Q: What does PBEsol ΔSCF on r²SCAN+rVV10 geometries give for a Si atom (bonded to 2 H and 2 Cl, and to O of the surface) of intact adsorbed SiH2Cl2 on hydroxylated anatase TiO2(001), with 4.7 terminal OH per nm² (coverage 0.78 per nm²) (remark: its lab check passed, but had no case like this; the real surface's full reconstruction is left out; partly dissociated, with a bond stretched by over 18%)?
A: The Si 2p3/2 BE (vs. E_vac of the adsorbate-free surface, one-point calibration to experiment) is 107.42 eV.

Task: estimate the PBEsol ΔSCF on r²SCAN+rVV10 geometries result for a surface Hf atom (bonded to 6 O, and to Br of the adsorbate; 1.5 Å below the adsorbate-free surface's top heavy atom; one of 2 alike) beside intact adsorbed SiBr4 on (-111)-oriented monoclinic HfO2 after surface hydroxylation (2.3 × 10¹⁴ terminal and 2.3 × 10¹⁴ bridging OH groups/cm²) (θ = 0.76 nm⁻²) (remark: its lab check passed, but had no case like this; partly dissociated, with a bond stretched by over 18%; its calibration, in a metal, may not carry over; at best metastable, as a reacted form is lower; less sure for a transition metal in a compound).
Answer: Hf 4f7/2 BE (vs. E_vac of the adsorbate-free surface, one-point calibration to experiment) 21.23 eV

Q: What does r²SCAN + Landauer transport give for the Co_Al defect at the Σ9 (221)[1-10] symmetric tilt GB in CsCl-type RuAl (solute coverage 3.75 atoms/nm²) (remark: this method missed its lab check on pure metals' clean boundaries; what a magnetic solute adds depends strongly on the functional; may not be converged)?
A: The spin-up channel area-specific resistance is 1.99 fΩ m² and the spin-down RA product is 3.01 fΩ m².

Task: estimate the HSE06 ΔSCF on r²SCAN+rVV10 geometries result for a Cl atom (bonded to Al) of intact adsorbed AlCl3 on α-quartz SiO2(10-10) bearing 7.6 vicinal Si-OH per nm² (θ = 0.76 nm⁻²) (remark: its lab check passed, but had no case like this).
Answer: Cl 2p3/2 BE (vs. E_vac of the adsorbate-free surface, one-point calibration to experiment) 204.75 eV

Task: estimate the LAK ΔSCF on r²SCAN geometries result for an O atom (neighbours Zn at 1.98 Å (which has 4 O), Zn at 2.04 Å (4 O), Zn at 2.06 Å (4 O), In at 2.17 Å (6 O)) in amorphous ternary oxide containing indium and zinc in a mole ratio of 1 to 2 (quenched sample no. 7, free of defects) (remark: not checked against measurements; a learned potential made the glass).
Answer: O 1s chemical shift in binding energy, referenced to the average of all O sites in the defect-free film 0.18 eV

Q: What does r²SCAN+rVV10 give for a free-standing (110) film of 10 cation layers cut from rock salt (Fm-3m) ZnO (2×2 cell, with 3 H2O taken up on each face per 51 Å² cell) (remark: not checked against measurements; sensitive to the arrangement of H; the k-mesh can miss a band edge)?
A: The depth of the bulk conduction band minimum below the mean vacuum level of the two faces is 2.96 eV.

Q: What does ωB97M-V/SMD//B3LYP-D4 give for aqueous-phase hydrolytic cleavage of the Si–H bond of SiF3-H with H3O⁺ as the acid (3 additional explicit H₂O, etchant at 1 mol L⁻¹, associative reaction path) (remark: this method missed its lab check; probably too high, as the hydronium must stay beside the bond)?
A: The gas-phase electronic contribution to ΔG‡ at 25 °C is 85.5 kJ mol⁻¹, the continuum solvation contribution to the Gibbs energy of activation at 25 °C is -47.5 kJ mol⁻¹, the zero-point correction to the Gibbs free energy barrier at 25 °C is 8.5 kJ mol⁻¹, the thermal correction to ΔH‡ at 25 °C (ZPE not included) is -5.9 kJ mol⁻¹ and the ΔG‡ − ΔH‡ at 25 °C (entropic term, −TΔS‡) is 64.7 kJ mol⁻¹.

Q: What does r²SCAN give for Te segregant at the coincidence interface between Cu(111) and β-Si3N4(0001) (on the most loosely packed Cu site, 0.50 nm²/solute, 9:1 matched surface cells, rotated 0°, Si3N4 strained by -0.3%/-0.3%) (remark: not checked against measurements; an idealized interface, with no sites tried inside the Si3N4)?
A: The energy change on moving the solute from a substitutional site in bulk Cu to the segregation site is -0.95 eV.

Q: What does HSE06 on r²SCAN geometries give for a Zn atom (bonded to 4 O; 3.10 Å from the defect) at an O vacancy (charge 0; the missing O was bonded to 2 In and 2 Zn; nearest metals In at 1.3 Å, Zn at 2.1 Å, In at 2.4 Å, Zn at 3.1 Å and Zn at 3.1 Å) in amorphous 2:1:3 indium-gallium-zinc oxide (remark: such values missed their lab check; a learned potential made the glass)?
A: The C_Q(⁶⁷Zn) is 15.7 MHz.

Q: What does HSE06 give for Si-site Pt complexed with H in the vicinity of the Si(001)–Si4O5N2 interface (3.4 Å from interface 1 on the Si side) (remark: one site in one model; not checked against measurements)?
A: The hydrogen binding energy at εF = ε_VBM(Si), taking interstitial H at a depth of 5.5 Å in Si as the reference (positive when binding is favourable) is 0.92 eV, the energy released on capture of an interstitial H atom from 5.5 Å inside the Si with the Fermi level midway between the VBM and CBM of Si is 1.28 eV and the E_bind w.r.t. interstitial H lying 5.5 Å into the Si (εF = E_CBM of Si, positive if exothermic) is 1.51 eV.

Task: estimate the r²SCAN+rVV10//rev-vdW-DF2 result for Al(N(CH3)2)(Me-amd) adsorbed on Al-terminated NiAl(100) (Me-amd: N,N'-dimethylacetamidinate) (remark: the same calculation in rev-vdW-DF2 missed its lab check).
Answer: energy of formation from Al(s), CH4(g), NH3(g) and H2(g) 2.63 eV

Task: estimate the harmonic transition-state theory on optB88-vdW//rev-vdW-DF2 result for the reaction MoO2(acac)2* + H* → MoO2(acac)* + Hacac* on Mo(321) (Hacac: acetylacetone (enol), acac: acetylacetonate) (remark: the same calculation in rev-vdW-DF2 missed its lab check on barriers; a lower path, on which other bonds change too, may exist; the barrier may be far too high, as the path may not begin at the reactant's lowest pose; only an estimate, as no saddle converged).
Answer: common logarithm of the rate constant of the forward reaction in s⁻¹ per site, at 200 °C and unit coverages -7.3, common logarithm of the rate constant of the forward reaction in s⁻¹ per site, at 300 °C and unit coverages -3.7, common logarithm of the rate constant of the forward reaction in s⁻¹ per site, at 400 °C and unit coverages -1.1 and log10 kb (s⁻¹ per site, unit coverages) at 300 °C -6.1

Task: estimate the HSE06 result for an N dangling bond back-bonded to two Si with H added, near the interface of Si3N4 with the polar faces of Al0.25Ga0.75N (amorphous Si3N4 on Al0.25Ga0.75N(0001) (metal polarity), interface 1, 5.4 Å into the Si3N4) (remark: one site in one model; a lower structure may be missing; not checked against measurements).
Answer: passivation energy ΔE_pass w.r.t. molecular H2 at EF − E_VBM = Eg/2 in Al0.25Ga0.75N (< 0 if exothermic) -2.50 eV

Task: estimate the ωB97M-V//ωB97X-D3(BJ) result for the gas-phase dissociative electron attachment e⁻ + VCp(OH) → V(OH)⁻ + Cp (remark: not checked against measurements).
Answer: 0 K thermochemical limit for the reaction 3.83 eV

Q: What does TASK on r²SCAN geometries give for Zn2SnO4 (P4122) with 12.5% W substitution for Sn (1.5×10²¹ cm⁻³) (periodic dopants in the neutral charge state, lattice vectors of the r2SCAN-relaxed undoped host, spin-orbit effects omitted) (remark: not checked against measurements)?
A: The change in VBM energy due to doping, with the host atom cores as reference is -0.010 eV, the unfolded spectral weight of the valence band maximum is 98 %, the tungsten character of the valence band edge is 0.2 %, the spin splitting at the top of the valence band (E_minority − E_majority) is 0.009 eV, the energy shift of the bottom of the conduction band on doping, with the cores of the host atoms lined up is 0.143 eV and the spectral weight retained by the conduction band edge is 89 %.

Q: What does optB86b-vdW give for a 6-layer stack of BN in Ab Bc Ca Ab Ca Bc stacking (site letters run upward through the stack, cations lowercase and anions uppercase) (remark: not checked against measurements)?
A: The electrostatic potential offset of layer 2 relative to layer 1 (averaged over each layer's atoms, layers labelled from the bottom) is 163.1 mV, the electrostatic potential offset of layer 3 relative to layer 2 (averaged over each layer's atoms, layers labelled from the bottom) is 147.4 mV, the electrostatic potential offset of layer 4 relative to layer 3 (averaged over each layer's atoms, layers labelled from the bottom) is 140.1 mV, the electrostatic potential offset of layer 5 relative to layer 4 (averaged over each layer's atoms, layers labelled from the bottom) is -141.1 mV and the electrostatic potential offset of layer 6 relative to layer 5 (averaged over each layer's atoms, layers labelled from the bottom) is -163.3 mV.

Task: estimate the LAK ΔSCF on r²SCAN geometries result for an O atom (neighbours In at 2.12 Å (which has 5 O), In at 2.14 Å (6 O), In at 2.22 Å (5 O), In at 2.28 Å (6 O)) in amorphous In2O3 (quenched sample no. 7, free of defects) (remark: not checked against measurements; a learned potential made the glass).
Answer: O 1s chemical shift in binding energy, referenced to the average of all O sites in the defect-free film 0.53 eV

Q: What does r²SCAN give for a free-standing 1.22 nm thick (100) film of PtAl (space group P213) (10 atomic layers, both faces Al/Pt-terminated and cut 0.92 Å above the next Al/Pt layer, with 4.2 H atoms/nm² adsorbed in an ordered layer on the top face, 300 K, current along the less conductive in-plane <100> axis) (remark: not checked against measurements)?
A: The ballistic conductance per width G/W at -0.2 eV relative to the Fermi level is 4.06 G₀/nm, the ballistic conductance per width G/W at -0.1 eV relative to the Fermi level is 4.00 G₀/nm, the ballistic conductance per width G/W at +0.1 eV relative to the Fermi level is 4.79 G₀/nm and the ballistic conductance per width G/W at +0.2 eV relative to the Fermi level is 4.94 G₀/nm.

Task: estimate the r²SCAN result for an O atom (bonded to 1 Ga and 2 Zn; 2.09 Å from the defect) at interstitial H (charge -1; as a hydroxyl; nearest metals Ga at 2.3 Å, Zn at 2.4 Å, Zn at 2.6 Å, Zn at 2.7 Å and Zn at 3.0 Å) in amorphous ternary oxide containing gallium and zinc in a mole ratio of 1 to 2 (remark: such values missed their lab check; a learned potential made the glass; metals trap two of the electrons, and in HSE06 such forms are almost never as stable as charge +1; includes a lasting rearrangement of the glass).
Answer: nuclear quadrupole coupling constant C_Q of ¹⁷O -4.41 MHz and quadrupole asymmetry parameter η 0.53

Q: What does PW6B95-D3(BJ)//ωB97X-D3(BJ) give for the gas-phase ligand exchange WO(CH3)Cl3 + Al(CH3)3 → WO(CH3)2Cl2 + Al(CH3)2Cl (remark: not checked against measurements; DFT didn't confirm the whole path)?
A: The ΔHTS (298 K, singlet, step 2 of 2, vs. separated reactants) is -36.2 kJ mol⁻¹.

Task: estimate the ωB97X-D3(BJ) result for the metathesis reaction HfI4 + Ga(CH3)3 → Hf(CH3)I3 + Ga(CH3)2I in the gas phase.
Answer: distance between the newly bonded Hf and C atoms in the first product 2.16 Å, Mayer bond order (MBO) of the newly formed Hf–C bond in the first product 1.14, Hirshfeld atomic charge of hafnium in product 1 0.49 e, d(Ga–I) of the new bond in the second product 2.49 Å, Mayer's bond order for the new gallium-iodine bond in the second-listed product 1.03 and Ga Hirshfeld charge (product 2) 0.47 e

Q: What does ωB97M-V/SMD//B3LYP-D4 give for the Si(NH2)3-NH2 + H3PO4 reaction in water (Si–N bond breaking, silicon nitride cluster model) (no further explicit solvent waters, etchant at 1 M, associative pathway) (remark: this method missed its lab check)?
A: The G(reactant complex) − G(separated reactants) at 25 °C is -30.8 kJ mol⁻¹, the ΔG‡(TS1) vs. separated reactants (Si–O formation + H transfer, 25 °C) is -13.8 kJ mol⁻¹, the Gibbs free energy of the intermediate (adduct) relative to the separated reactants at 25 °C is -95.4 kJ mol⁻¹, the relative free energy of TS2 at 25 °C (Si-N cleavage, separated reactants taken as zero) is -62.2 kJ mol⁻¹ and the G_rel of the product complex (25 °C, reference: infinitely separated reactants) is -107.9 kJ mol⁻¹.

Task: estimate the r²SCAN result for a single O atom inserted into amorphous Cu50Zr50 (single cell, lowest-energy configuration, local environment Zr (2.26, 2.26, 2.30, 2.34, 2.37, 2.40 Å), no ZPE) (remark: not checked against measurements; a site's energy may be too low, if the glass itself settled; a most stable site has a host atom moved to another place, and a lower one may have been missed; a learned potential made the glass).
Answer: dissolution energy per atom from gaseous triplet O2 at the most stable site -5.83 eV

Task: estimate the r²SCAN+rVV10 on rescaled r²SCAN geometries result for an interstitial fluorine atom (F_i) in hexagonal VSi2 (space group No. 180) (lowest-energy site, F coordinated by 1 Si and 2 V, F from HF with H2 as by-product) (remark: not checked against measurements).
Answer: energy of solution ΔE_sol (ZPE not included) 4.15 eV and dissolution energy with r2SCAN zero-point correction 4.12 eV